DFT results

monoclinic hafnium oxide [P2₁/c], gold-for-hafnium substitution, energetically preferred configuration in each charge state
functional: HSE06 hybrid DFT
remark: not checked against measurements
transition level above valence band (+1/-1): 1.39 eV
pressure coefficient of the transition level's height above the valence band (+1/-1): 14 meV/GPa
pressure coefficient of the transition level's depth below the conduction band (+1/-1): -14 meV/GPa

diamond cubic silicon, complex of the nitrogen interstitial and substitutional sulfur, spin-polarized, total moment 0 μB at charge state +1 and 1 μB at charge state 0
functional: HISS
remark: depends on the cell's size; this method missed its lab check
transition level above valence band (+1/0): 1.39 eV
transition level below conduction band (+1/0): 0.03 eV

Zn substitutional at the Mo site of freestanding single-layer 2H-MoTe₂
functional: r2SCAN+rVV10
remark: such values missed their lab check
transition level above valence band (-1/-2): 1.36 eV
transition level below conduction band (-1/-2): -0.19 eV
transition level relative to the vacuum level (-1/-2): -3.71 eV

monoclinic zirconia [P2₁/c], complex of the hydrogen interstitial and the hydrogen interstitial, energetically preferred configuration in each charge state
functional: r2SCAN meta-GGA
remark: the pair may not be bound; not checked against measurements
transition level above valence band (+2/0): 2.70 eV
pressure coefficient of the transition level's height above the valence band (+2/0): 14 meV/GPa
pressure coefficient of the transition level's depth below the conduction band (+2/0): -14 meV/GPa

β-gallium oxide [C2/m], complex of a gallium monovacancy and a fluorine-for-oxygen substitution, energetically preferred configuration in each charge state
functional: HSE06 hybrid DFT
remark: not checked against measurements
transition level above valence band (0/-1): 1.21 eV
pressure coefficient of the transition level's height above the valence band (0/-1): -14 meV/GPa
pressure coefficient of the transition level's depth below the conduction band (0/-1): 60 meV/GPa

bixbyite indium oxide [Ia3̄], chlorine-for-oxygen substitution
functional: HSE06 + a hydrogenic model with r2SCAN's band mass
remark: the host's gap may be too narrow; this method missed its lab check
transition level above valence band (+1/0): 2.58 eV
transition level below conduction band (+1/0): 0.03 eV

2H-molybdenum disulfide, arsenic-for-sulfur substitution
functional: DD-RSH-CAM
remark: may be too deep; this method missed its lab check
transition level above valence band (0/-1): 0.14 eV
transition level below conduction band (0/-1): 1.33 eV

C [Fd-3m], Os on C's site, in its lowest form at each charge
functional: DD-r2SCAN
transition level above valence band (0/-1): 5.27 eV
pressure coefficient of the transition level's height above the valence band (0/-1): 4 meV/GPa
pressure coefficient of the transition level's depth below the conduction band (0/-1): 1 meV/GPa